r²SCAN+rVV10 gives C8H4Br3N (P2_1/c) a theoretical smallest direct gap of 3.20 eV. GW (G₀W₀@r²SCAN) gives VNbO5 (P4/nmm) a theoretical smallest direct gap of 3.40 eV, a quasiparticle renormalization factor Z at the VBM of 0.73, a quasiparticle renormalization factor Z at the CBM of 0.75, a theoretical band gap in the presence of spin-orbit coupling of 3.40 eV and a theoretical minimum direct band gap with spin-orbit coupling of 3.40 eV.